First-principles data

formula	symmetry	case	theory	result
NaCa2Nb3O10	P4/mmm	-	HSE06@PBE	calculated min. direct gap 4.032 eV
Bi5SbSeTe8	-	sheet, +1.5% uniaxial strain along a shortest lattice vector, other dimensions held	PBE0@PBE	calculated band gap 1.68 eV